Simulation summary

Formula	Space group	Theory	Remark	Formation energy per atom [eV atom⁻¹]
orthorhombic Hf2PtSi2	No. 71	SevenNet-0 (machine-learned potential)	-	-1.0
tetragonal CdInGaSnAs4	No. 82	r2SCAN	-	-0.3
orthorhombic BaAgAuGa2	No. 44	vdW-DF2	-	-0.5
PtRuCuAl3	Pmm2	r2SCAN-L	doubtful: it includes the strain energy of another functional's geometry	-0.3
trigonal Al3PAs2	No. 156	rev-vdW-DF2	doubtful: it includes the strain energy of another functional's geometry	-0.5
tetragonal Sn4Pb2SiC	No. 82	r2SCAN	-	0.4
trigonal TaWNb2C4	No. 156	PBEsol	-	-0.2
orthorhombic Y2OS2	No. 72	SevenNet-0 (machine-learned potential)	-	-2.6
trigonal SrCoO6Br	No. 149	PBEsol	-	-1.0
HfAg2Au	I4/mmm	MACE-MPA-0 (machine-learned potential)	-	-0.1
cubic ordered Cs0.75K0.25H	No. 221	LDA	-	-0.3
cubic Rb2HfBr6	No. 225	PET-MAD-S 1.6 (machine-learned potential)	-	-2.0
triclinic NaSnAlF6	No. 1	HSE06	doubtful: it includes the strain energy of another functional's geometry	-3.0
hexagonal Mn3Sn	P63/mmc	LDA	doubtful: it includes the strain energy of another functional's geometry	0.6
trigonal Ga6N3PAs2	No. 157	r2SCAN	-	-0.2
NiCoS2	P-4m2	rVV10	-	-0.4